First-principles data

At the r2SCAN level, Ni at the Σ5 (001) twist grain boundary in bcc Mo (1.01 solute atoms per nm²) (remark: this method missed its lab check) shows a segregation energy from its most stable site in bulk Mo (negative if bound) (most stable site) of -1.27 eV.